Crystal & Symmetry & Theory & Result \\
\hline
CsCl-type LaZn & - & r²SCAN & average Bader volume of La 25.8 Å^3; average Bader volume of Zn 27.1 Å^3 \\
Np$_{3}$AmO$_{8}$ & No. 166 & r²SCAN & volume per atom 13.2 Å³ per atom \\
C$_{11}$H$_{16}$N$_{2}$O$_{6}$Zn & No. 1 & r2SCAN+rVV10 & electron effective mass 8.10 m_0 \\
V$_{4}$C$_{2}$AsS & No. 187 & r²SCAN & n(As 4p) per atom summed over filled states 3.6; centroid of the occupied As 4p PDOS (E$_{F}$ = 0) -4.26 eV; n(S 3p) per atom summed over filled states 4.6; centroid of the occupied S 3p PDOS (E$_{F}$ = 0) -5.77 eV \\
BaNi$_{4}$Sb$_{12}$ & No. 204 & r²SCAN & reflectance at 450 nm 56 %; reflectance at 550 nm 58 %; reflectance at 633 nm 56 %; reflectance at 650 nm 57 % \\
Mn$_{2}$F$_{7}$ & No. 12 & r2SCAN+U & effective valence band density of states (300 K) 1.5e+20 cm⁻³; ΔE to next VB (same spin) 0.47 eV; E$_{VBM}$ − E$_{VBM}$(opposite spin) 1.27 eV \\
Na2LaCeTi4O12 & C2 & r2SCAN+U & formation energy relative to the convex hull 14 meV per atom; ρ$_{calc}$ 5.12 g/cm^3 \\
Sr(OH)Cl·4H$_{2}$O & No. 2 & r2SCAN+rVV10 shifted to the HSE06 gap & index of refraction at 589 nm along a principal axis tilted 24° from b 1.56; n(589 nm, E ⊥ ab) 1.57; refractive index for 589 nm light polarised at an angle of 23° to the a-axis 1.58 \\
AgPd$_{2}$O$_{3}$ & No. 164 & r²SCAN & mean net atomic charge of Ag from Bader analysis 0.58 e; mean net atomic charge of Pd from Bader analysis 1.01 e; mean net atomic charge of O from Bader analysis -0.87 e \\
TbTe3 & Cmcm & r2SCAN+rVV10 & interband part of Im ε(ω) at a photon energy of 3 eV 7.8; interband part of Im ε(ω) at a photon energy of 5 eV 11 \\
Rb$_{3}$Ce$_{2}$HgS$_{6}$ & No. 12 & r2SCAN+rVV10 & volume per atom 28.4 Å³ per atom \\
C$_{10}$H$_{15}$ClN$_{4}$O$_{2}$S & No. 2 & r2SCAN+rVV10 & S-site V$_{zz}$ 20.7 ×10²¹ V/m²; η of the EFG at S 0.82; magnitude of the S quadrupole coupling constant 34.7 MHz; highest zero-field quadrupole resonance frequency of the S nuclei 19.2 MHz; Cl-site V$_{zz}$ 4.03 ×10²¹ V/m²; η of the EFG at Cl 0.77 \\
CrSnF$_{4}$ & No. 109 & r2SCAN+U & volume per atom 15.6 Å³ per atom \\
TmNiIn & No. 189 & r²SCAN & modulus of elasticity in shear 34.3 GPa; E-modulus 92.3 GPa; Poisson's ratio 0.34; ρ$_{calc}$ 9.86 g/cm^3; bulk modulus −V(∂P/∂V) 98.5 GPa; universal elastic anisotropy (A$_{U}$) 1.3 \\
MgZrP$_{2}$ & No. 166 & r²SCAN & shortest Zr–P bond length 2.66 angstrom; shortest Mg–P bond length 2.69 angstrom \\
Ba$_{2}$Au$_{4}$In$_{3}$Ge & No. 115 & r²SCAN & calculated band-gap energy 0.00 eV \\